Calculated properties

Compound	Case	Theory	Remark	Dissociation energy D_0 [eV]
MoO<sub>2</sub>Cl<sub>2</sub>⁻(g) → MoOCl<sub>2</sub>⁻(g) + O(g)	-	ωB97M-V//ωB97X-D3(BJ)	not checked against measurements; unsure, as CCSD(T) disagrees	6.33
the gas-phase dissociation Lu(OH)3⁻ → Lu(OH)2 + OH⁻	-	ωB97M-V//ωB97X-D3(BJ)	not checked against measurements	3.84
gas-phase dissociation HfCl4(NCMe)⁺ → HfCl3(NCMe)⁺ + Cl	NCMe: acetonitrile	ωB97M-V//ωB97X-D3(BJ)	not checked against measurements	0.92
Mo(CO)5⁺ + H2O dissociation channel of isolated Mo(CO)5(OH2)⁺	-	ωB97M-V//ωB97X-D3(BJ)	not checked against measurements; far from the other functionals	1.46
gas-phase dissociation RhCp(SMe2)⁻ → Rh(SMe2) + Cp⁻	-	ωB97M-V//ωB97X-D3(BJ)	not checked against measurements	1.90
gas-phase dissociation MoCp(CO)3⁺ → Mo(CO)3⁺ + Cp	-	ωB97M-V//ωB97X-D3(BJ)	not checked against measurements	4.62
gas-phase dissociation Ru(EtCp)Me⁺ → RuMe + EtCp⁺	-	ωB97M-V//ωB97X-D3(BJ)	not checked against measurements; a ground state's spin is unsure	5.07
gas-phase dissociation TiMeF⁺ → TiF⁺ + CH3	-	ωB97M-V//ωB97X-D3(BJ)	not checked against measurements	2.39
gas-phase unimolecular decomposition of the SbBr<sub>3</sub> cation to SbBr<sub>2</sub> + Br⁺	-	ωB97M-V//ωB97X-D3(BJ)	not checked against measurements	4.64
gas-phase dissociation GeMe2(NMe2)⁺ → GeMe2⁺ + NMe2	-	ωB97M-V//ωB97X-D3(BJ)	not checked against measurements	4.10
gas-phase dissociation SnMe2(tBu)⁻ → SnMe(tBu)⁻ + CH3	-	ωB97M-V//ωB97X-D3(BJ)	not checked against measurements	2.54
gas-phase dissociation SiH2(iPr)⁻ → SiH2 + iPr⁻	-	ωB97M-V//ωB97X-D3(BJ)	not checked against measurements	3.93
gas-phase dissociation GaMe(OH)2⁻ → GaMe(OH)⁻ + OH	-	ωB97M-V//ωB97X-D3(BJ)	not checked against measurements	3.23
dissociation of PFBr⁻ into PBr and F⁻ in the gas phase	-	ωB97M-V//ωB97X-D3(BJ)	not checked against measurements	2.90
the gas-phase dissociation Cr(CO)6⁻ → Cr(CO)5⁻ + CO	-	ωB97M-V//ωB97X-D3(BJ)	not checked against measurements	0.05
the gas-phase dissociation iPr-amd⁻ → CH3CNCH(CH3)2 + NiPr⁻	parent molecule: the neutral radical of the N,N'-diisopropylacetamidinato ligand	ωB97M-V//ωB97X-D3(BJ)	not checked against measurements	5.14
gas-phase dissociation In(MeCp)Me2⁺ → In(MeCp)Me + CH3⁺	-	ωB97M-V//ωB97X-D3(BJ)	not checked against measurements	5.15
gas-phase dissociation AlH2(OEt)⁻ → AlH(OEt)⁻ + H	-	ωB97M-V//ωB97X-D3(BJ)	not checked against measurements	2.44
the gas-phase dissociation InEt2Cl⁺ → InEt2 + Cl⁺	-	ωB97M-V//ωB97X-D3(BJ)	not checked against measurements	9.04
gas-phase dissociation TaF5(SMe2)⁻ → TaF4(SMe2)⁻ (as loosely held pieces) + F	-	ωB97M-V//ωB97X-D3(BJ)	not checked against measurements	5.44
SbH<sub>3</sub>⁻(g) → SbH<sub>2</sub>⁻(g) + H(g)	-	ωB97M-V//ωB97X-D3(BJ)	not checked against measurements; the ion is at best metastable	0.80
gas-phase O-loss channel [Ru(O)H]⁺ → [RuH]⁺ + O	-	ωB97M-V//ωB97X-D3(BJ)	not checked against measurements; a ground state's spin is unsure	3.91
gas-phase unimolecular decomposition of the CrOCl<sub>2</sub> cation to CrCl<sub>2</sub> + O⁺	-	ωB97M-V//ωB97X-D3(BJ)	not checked against measurements; unsure, as CCSD(T) disagrees	7.45
gas-phase decomposition of the GeF(OH)<sub>3</sub>⁻ anion to OH⁻ and neutral GeF(OH)<sub>2</sub>	-	ωB97M-V//ωB97X-D3(BJ)	not checked against measurements	3.06
gas-phase dissociation InMe(O2CH)⁺ → In(O2CH) + CH3⁺	-	ωB97M-V//ωB97X-D3(BJ)	not checked against measurements	3.75
gas-phase dissociation FCO⁻ (much stretched) → CF + O⁻	-	ωB97M-V//ωB97X-D3(BJ)	not checked against measurements	7.77
gas-phase dissociation Ag(CNMe)⁺ → Ag⁺ + CNMe	CNMe: methyl isocyanide	ωB97M-V//ωB97X-D3(BJ)	not checked against measurements	2.26
gas-phase dissociation HfCl3(acac)⁻ → HfCl3⁻ + acac	acac: acetylacetonato	ωB97M-V//ωB97X-D3(BJ)	not checked against measurements	5.91
gas-phase unimolecular decomposition of the MoCl<sub>2</sub>Br cation to MoClBr + Cl⁺	-	ωB97M-V//ωB97X-D3(BJ)	not checked against measurements	7.89
gas-phase dissociation SnCl3(NSi2H6)⁺ → SnCl3 + NSi2H6⁺ (rearranged)	-	ωB97M-V//ωB97X-D3(BJ)	not checked against measurements; the ion is at best metastable	-0.30
the gas-phase dissociation Rh(thd)⁺ → Rh⁺ + thd	thd: 2,2,6,6-tetramethyl-3,5-heptanedionato	ωB97M-V//ωB97X-D3(BJ)	not checked against measurements; an atom's spin-orbit lowering may be too small	3.83
gas-phase dissociation InHMeCl⁻ → InMeCl + H⁻	-	ωB97M-V//ωB97X-D3(BJ)	not checked against measurements	3.09